We ran DFT (PBEsol) on Fe2MnNi7Pd2 [P4mm] (under biaxial strain of +1% in the (001) plane) and found that its electronic density of states near the Fermi level (within about 0.4 eV) is 0.814 states/eV per atom, its spin polarization near the Fermi level is -42.02 %, its max. atomic spin moment m_s is 3.473 μB, its total energy per atom referenced to zero strain is 1.705 meV atom⁻¹ and its ⟨σ_∥⟩ (tension positive) is 2.313 GPa.